Formula & Space group & Case & Method & Remark & Result \\
\hline
ZnCN2 (zinc cyanamide) & I-42d, tetragonal & neutral carbon vacancy defect (VC), at the C-rich extreme & DFT (r2SCAN) & - & defect formation energy (no ionic relaxation) 7.47 eV; ΔM_tot 2 Bohr magnetons \\
InGa7N8 & Cm & neutral N vacancy, site 4b at 0.02 0.26 0.18, N-rich & DFT (r2SCAN) & - & defect formation energy (no ionic relaxation) 2.92 eV \\
zinc blende cadmium selenide & F-43m, cubic & neutral cadmium vacancy defect (VCd), at the Cd-rich extreme & r2SCAN+rVV10 & - & defect formation energy (no ionic relaxation) 4.15 eV; ΔM_tot 0.0 Bohr magnetons \\
La3CuO6 & P2/m, monoclinic & neutral lanthanum vacancy defect (VLa), Wyck. 2n, frac. coords [0.39, 0.5, 0.72], μ at the La-rich limit & DFT (r2SCAN) & - & defect formation energy (no ionic relaxation) 13.90 eV; ΔM_tot 1 Bohr magnetons \\
Sc3Cu2Al & P4/mmm, tetragonal & neutral scandium vacancy defect (VSc), 2g site at (0, 0, 0.32), under Sc-rich conditions & DFT (r2SCAN) & - & defect formation energy (no ionic relaxation) 2.57 eV; ΔM_tot 0.0 Bohr magnetons \\
PdAl2 & Fm-3m, cubic & neutral aluminum vacancy defect (VAl), at the Al-rich extreme & DFT (r2SCAN) & - & defect formation energy (no ionic relaxation) 2.19 eV; ΔM_tot 0.0 Bohr magnetons \\
stannite copper cadmium germanium selenide & I-42m, tetragonal & neutral cadmium vacancy defect (VCd), at the Cd-rich extreme & DFT (r2SCAN) & - & defect formation energy (no ionic relaxation) 2.00 eV; ΔM_tot 0.0 Bohr magnetons \\
CaNi4Sn2 & I4/mcm & neutral Sn vacancy, Sn-rich & DFT (r2SCAN) & ends as Ni on Sn's site beside a vacancy of Ni & defect formation energy (no ionic relaxation) 3.67 eV \\